Computed values

r2SCAN meta-GGA gives trigonal Ba1 Mg2 Sb2 (P-3m1, trigonal) (temperature: 600, doping: 19) an electron conductivity effective mass at 600 K and a carrier concentration of 10¹⁹ cm⁻³ of 0.39 m_0, a complexity factor at 600 K under 10¹⁹ cm⁻³ electron doping of 6.0, a (S²σ)_max for electron doping along the highest-PF axis (CRTA, τ = 10 fs, T = 600 K) of 61.8 μW/(cm K²), a transport effective mass at a hole density of 10¹⁹ cm⁻³ and 600 K of 0.48 m_0, a Fermi surface complexity factor at a hole concentration of 10¹⁹ cm⁻³ and 600 K of 1.8 and a best-axis power factor S²σ at optimal hole doping at 600 K for a relaxation time of 10 fs of 15.9 μW/(cm K²). r2SCAN meta-GGA gives rhombohedral Au3 K3 P2 (R-3m, rhombohedral) (temperature: 600, doping: 19) an electron conductivity effective mass at 600 K and a carrier concentration of 10¹⁹ cm⁻³ of 0.37 m_0, a complexity factor at 600 K under 10¹⁹ cm⁻³ electron doping of 5.3, a (S²σ)_max for electron doping along the highest-PF axis (CRTA, τ = 10 fs, T = 600 K) of 61.7 μW/(cm K²), a transport effective mass at a hole density of 10¹⁹ cm⁻³ and 600 K of 0.90 m_0, a Fermi surface complexity factor at a hole concentration of 10¹⁹ cm⁻³ and 600 K of 5.1 and a best-axis power factor S²σ at optimal hole doping at 600 K for a relaxation time of 10 fs of 53.1 μW/(cm K²).